Calculated properties

Crystal	Symmetry	Case	Functional	Remark	Result
trigonal GaAl2N3(11-20) surface	P-3m1, No. 164	8.7 Å thick film	r2SCAN+rVV10	-	electron affinity 4.02 eV
B1 AlAs	-	Si replacing As (SiAs), 1 out of 27	r²SCAN	doubtful	substitution energy 1.51 eV